First-principles data

At the PBEsol on r²SCAN+rVV10 geometries level, free-standing rs-GaN(100) (bulk space group Fm-3m, thickness of 9 cation layers) (before adsorption) (remark: not checked against measurements) shows a surface energy (mean of both faces) of 1.05 J m-2, an excess energy over wurtzite bulk (P63mc) of 1002.2 meV per cation, an energy of the crystal that it was cut from relative to the bulk wurtzite (P63mc) phase of 873.2 meV per cation and an absolute vacuum-level difference between the two surfaces of 0.00 eV. At the r²SCAN+rVV10//rev-vdW-DF2 level, RuF adsorbed on Ru(0001) precovered with 9.8 NH per nm² (1.02 nm² cell) (remark: the same calculation in rev-vdW-DF2 missed its lab check on clean surfaces) shows a formation energy with Ru(s), HF(g) and H2(g) as reference states of 1.15 eV and a change in E_ads with respect to the pristine surface (positive = less strongly bound) of 0.97 eV. According to r²SCAN+rVV10, trimethyl(pyrrolidino)silane adsorbed on bare Co(0001) (non-dissociative adsorption, θ = 0.68 nm⁻²) (remark: this method missed its lab check; at best metastable, as a reacted form is lower in r2SCAN+rVV10) has an adsorption energy E_ads (negative = exothermic) of -1.18 eV. According to RPBE on rescaled rev-vdW-DF2 geometries, Ga-doped W(100) (one substitutional dopant, site 3.1 Å below the surface) (remark: the same calculation in rev-vdW-DF2 missed its lab check on pure metals) has a formation energy of substitutional Ga at the W site relative to GaH3(g) − 3/2 H2(g) and W(s) of -0.45 eV and an energy of segregation from the corresponding site 4.6 Å deep to this site (negative if favorable) of -0.41 eV. At the transition-state theory on r²SCAN+rVV10 level, the reaction Hf(NMe2)4 → HfC8H24N4(H)* (in which the surface's O-H bond parts, with what it took from the surface in brackets; Hf(NMe2)4 = tetrakis(dimethylamido)hafnium) at a full inhibitor layer of hexanethiol (bound by HexSH + OH* → C6H13S* + H2O; 4.2 per nm²) on amorphous HfO2 with 6.7 OH/nm² (A = 1.19 nm², P = 10 Pa) (remark: not checked against measurements; one patch of a glass that a learned potential made; other bonds change too; with estimated vibrations) shows a log10 of the rate constant of the reverse reaction in s⁻¹ at 250 °C of 0.1. At the LAK on r²SCAN geometries level, a Ga atom (bonded to 4 O at 1.84 to 1.86 Å) in a-In–Ga–Zn–O with cation ratio In:Ga:Zn = 2:1:3 (quenched sample no. 2, free of defects) (remark: such values missed their lab check; a learned potential made the glass) shows a ⁷¹Ga quadrupole coupling constant (C_Q) of -8.2 MHz. According to a collision-limit estimate on ωB97M(2)//PBE0-D3(BJ) with Lindemann falloff, the gas-phase reaction WH2Cp2 → WCp2 + H2 (remark: not checked against measurements; the products need a change of spin) has a decadic logarithm of the maximum rate coefficient in s⁻¹ at 300 °C in 100 Pa of N2 of 0.8. According to rev-vdW-DF2, CoSi2(111)-Si surface carrying an atomic P adlayer (supercell area of 1.12 nm²) has an electron work function at a surface coverage of 8.1 nm⁻² of 5.23 eV, a Δq_Bader per adsorbate (mean, negative for electron gain) at 8.1 nm⁻² of -0.39 e, an electron work function at a surface coverage of 10.8 nm⁻² of 5.17 eV, a Δq_Bader per adsorbate (mean, negative for electron gain) at 10.8 nm⁻² of -0.31 e, an electron work function at a surface coverage of 13.5 nm⁻² of 4.95 eV and a Δq_Bader per adsorbate (mean, negative for electron gain) at 13.5 nm⁻² of -0.20 e. At the HSE06 on r²SCAN geometries level, Si3Ge (P-4m2) with Sb on 6.25% of the Ge sites (7.5×10²⁰ cm⁻³) (ordered alloy, periodic array of neutral dopants, at the undoped r2SCAN lattice, no spin-orbit coupling) (remark: not checked against measurements) shows a number of conduction-band electrons per donor of 1 and a calculated band gap of the pristine host of 0.908 eV. According to PBE0-D3(BJ)//ωB97X-D3(BJ), the gas-phase dissociative electron attachment e⁻ + Al(tBu)Cl2 → AlCl2⁻ + tBu (remark: not checked against measurements) has a thermochemical threshold at 0 K of 0.58 eV. According to rev-vdW-DF2, SiBr2Cl2 on Si-terminated tetragonal MoSi2(112) (remark: this method missed its lab check) has an E_ads (negative if bound) of -0.49 eV and an E_f (vs. HCl(g), SiH4(g), HBr(g), H2(g)) of -3.55 eV. At the DFT-HSE06 level, interstitial Mg (Mg_i) diffusion in rutile SnO2 (path: the lowest for long-range travel along one line, charge +2) (remark: not checked against measurements) shows a lowest principal value of the elastic dipole difference, saddle point minus orientation-averaged ground state (positive = expansive) of 2.5 eV, an intermediate principal component of the activation elastic dipole, saddle point minus orientation-averaged ground state (positive if it expands the crystal) of 2.5 eV and a largest principal value of the saddle-point elastic dipole tensor relative to the orientationally averaged ground-state dipole tensor (positive for lattice expansion) of 2.6 eV. At the scalar-relativistic LDA level, a pair of neutral V and W atoms in vacuum (lowest state found, E(AB) − E(A) − E(B)) (remark: not checked against measurements; lacks spin-orbit coupling, which matters here) shows a pair interaction energy at an interatomic distance of 1.6 Å of -3.262 eV, a pair interaction energy at an interatomic distance of 1.8 Å of -5.629 eV and a pair interaction energy at an interatomic distance of 2 Å of -5.400 eV. At the PBEsol on rescaled r²SCAN geometries level, a free-standing [100] nanowire (d = 0.44 nm) of TaAs (I41md) (3 atoms per unit cell, composition TaAs2, T = 300 K, transport along the wire axis) (remark: not checked against measurements; the relaxation wasn't fully converged; very sensitive to the Fermi level) shows a ballistic conductance of 1.67 G₀, an area-specific ballistic conductance G_bal/A of 0.867 ×10¹⁵ S/m², a ballistic conductance per unit area normalised by its bulk value of 21.4, a fraction of bulk conductivity at the same constant scattering time of 17.7 and a relative contribution of the majority spin channel to the total ballistic conductance of 98 %. According to DFT-HSE06, polar orthorhombic ZrO2 (space group Pca2_1) with 3.12% of the cations replaced by Sr and 6.25% by Ta (cell and ions relaxed to zero stress, single Zr29Ta2SrO64 SQS cell, single-domain state, 1 along the long axis, 3 along P measured from the fluorite phase) (remark: not checked against measurements) has a piezoelectric strain coefficient d33 of -1.6 pm/V, a piezoelectric strain coefficient d31 of -5.6 pm/V, a piezoelectric strain coefficient d32 of -2.3 pm/V, a piezoelectric strain coefficient d15 of -4.0 pm/V, a piezoelectric strain coefficient d24 of 8.1 pm/V and a thin-film piezoelectric coefficient d33,f along c, substrate-clamped of -3.79 pm/V. At the DD-RSH-CAM level, substitutional As on the Li site (AsLi) in ferroelectric LiTaO3 shows a (+4/+2) transition level above the valence band of 3.89 eV and a (+4/+2) transition level below the conduction band of 2.73 eV.